{"formula": "BaRh₂As", "sg": "R-3m, #166", "xc": "optB88-vdW", "formation energy [eV/atom]": -0.57}
{"formula": "Zr₄O", "sg": "Pm-3m, #221", "xc": "DFT-PBEsol", "formation energy [eV/atom]": -1.18}
{"formula": "Hf₂Nb₂CN₃", "sg": "P4mm, #99", "xc": "BLYP", "remark": "doubtful: it includes the strain energy of another functional's geometry", "formation energy [eV/atom]": -1.23}
{"formula": "In4AlAs5", "sg": "I-4m2", "xc": "r2SCAN+rVV10", "remark": "doubtful: it includes the strain energy of another functional's geometry", "formation energy [eV/atom]": -0.40}
{"formula": "NaScBi2O6", "sg": "R3", "xc": "DFT-PBEsol", "formation energy [eV/atom]": -1.80}
{"formula": "PbZrO₃", "sg": "P2₁/m, #11", "xc": "MACE-MPA-0 (machine-learned potential)", "formation energy [eV/atom]": -2.57}
{"formula": "Ca₃BAsO₃", "sg": "P6₃/mmc, #194", "xc": "SCAN+rVV10", "formation energy [eV/atom]": -2.68}
{"formula": "PtSe₂I₆", "sg": "P-1, #2", "xc": "HSE06+D3(BJ)", "formation energy [eV/atom]": -0.39}
{"formula": "Cu₂Ga₂Se₂TeS", "sg": "C2, #5", "xc": "DFT-r2SCAN", "formation energy [eV/atom]": -0.54}
{"formula": "Zr₃RhGa₃Ge₂", "sg": "P-62m, #189", "xc": "MS-PBEl", "remark": "doubtful: it includes the strain energy of another functional's geometry", "formation energy [eV/atom]": -0.71}
{"formula": "Ag₂Al₂SeS₃", "sg": "C2, #5", "xc": "MS2", "formation energy [eV/atom]": -0.76}
{"formula": "PbGe₉", "sg": "Cm, #8", "xc": "DFT-r2SCAN", "formation energy [eV/atom]": 0.07}
{"formula": "PdGa₂", "sg": "I4/mcm, #140", "xc": "DFT-r2SCAN", "formation energy [eV/atom]": -0.38}
{"formula": "BaCuSi", "sg": "P-6m2", "xc": "DFT-PBEsol", "formation energy [eV/atom]": -0.29}
{"formula": "Hf₂SSeTe₂", "sg": "P3m1, #156", "xc": "r2SCAN+rVV10", "formation energy [eV/atom]": -1.33}
{"formula": "Ti₄IrAu", "sg": "P4/mmm, #123", "xc": "DFT-r2SCAN", "formation energy [eV/atom]": -0.59}